| crystal | symmetry | system | method | remark | result |
|---|---|---|---|---|---|
| trigonal ZnSiN2 (11-20) | P3m1 | t_film = 6.1 Å | optB88-vdW | - | ionization energy 5.61 eV |
| β-InSe | P63/mmc | sheet, 2 layers | PBE+D3(BJ) | - | ionization energy 5.66 eV |
| hexagonal LaCu2 intermetallic | P6/mmm | (10-11) facet, t_film = 10.5 Å | DFT (PBEsol) | - | surface energy 1.00 J/m2 |
| GaB2As3 | Imm2 | - | PBE0@PBE | - | calculated band gap 1.79 eV |
| rhombohedral V2MnGaO6 (vanadium manganese gallium oxide) | R3 | - | PET-OMat-S (machine-learned potential) | - | highest zone-centre vibration of the computed cell 709.5 cm⁻¹ |
| rhombohedral Cd4S3Te (11-20) | R-3m | t_film = 7.8 Å | DFT (PBEsol) | - | surface energy 0.52 J/m2 |
| trigonal InGaNAs (11-20) | P3m1 | t_film = 7.5 Å | DFT (PBE) | doubtful: it includes the strain energy of another functional's geometry | surface energy 0.42 J/m2 |
| rhombohedral Hf2NP | R-3m | neutral vacant Hf site (Va_Hf), 28-atom supercell, referenced to the pure elements | DFT (PBE) | - | defect formation energy 2.29 eV |
| orthorhombic Mg2Cd2S3Se | Cmmm | -1% biaxial strain in the (010) plane, {001} in the parent tetragonal cell | PBE+D3(BJ) | - | calculated gap between filled and empty levels 0.082 eV |
| rhombohedral PbSnSSe | R3m | neutral S-on-Se antisite defect (S_Se), 28-atom supercell, referenced to the pure elements | PET-OMAD-S (machine-learned potential) | - | defect formation energy -0.02 eV |
| Ga2TeSe | - | two-dimensional (2D) nanosheet | DFT (PBE) | doubtful | electron affinity 3.96 eV |
| trigonal Ga3AlN4 (gallium aluminum nitride) | P3m1 | (11-20) facet, t_film = 6.3 Å | DFT-LDA | doubtful: it includes the strain energy of another functional's geometry | surface energy 2.12 J/m2 |